Simulation summary

RbClO$_{3}$ (rubidium chlorate) (space group R3m) was studied in HSEsol (remark: the highest of several in any direction), where its longitudinal optical phonon frequency at the Γ point equals 1089 cm-1.
olivine lithium nickel phosphate was studied in r²SCAN+D4 (remark: the highest of several in any direction; with HSE06's ε∞), where its longitudinal optical phonon frequency at the Γ point equals 1184 cm-1.
Within BLYP, rock-salt EuSe (space group Fm-3m) (remark: the same as its TO mode, since it is a metal in this method) is found to have a longitudinal optical phonon frequency at the Γ point of 114 cm-1. In the lab, EuSe (Fm-3m) shows a zone-centre LO phonon of 182 cm⁻¹ (cubic, 300 K, IR measurement).
LiV3O8 (space group P21/m) was studied in r²SCANh (remark: the highest of several in any direction), where its longitudinal optical phonon frequency at the Γ point equals 1097 cm-1.
Within hybrid DFT (HSE06), ZnCr2O4 (space group Fd-3m) (remark: the highest of several) is found to have a longitudinal optical phonon frequency at the Γ point of 721 cm-1.
Within DFT (PBE), α-sodium tetrathiophosphate (remark: the highest of several in any direction) is found to have a longitudinal optical phonon frequency at the Γ point of 541 cm-1.
cubic europous fluoride was studied in vdW-DF-cx (remark: the same as its TO mode, since it is a metal in this method), where its longitudinal optical phonon frequency at the Γ point equals 174 cm-1. Experimentally, it has a zone-centre LO phonon of 347 cm⁻¹ (fluorite, 298 K).
tetragonal bismuth(III) oxychloride (space group P4/nmm) was studied in HSEsol (remark: the highest of several in any direction), where its longitudinal optical phonon frequency at the Γ point equals 562 cm-1.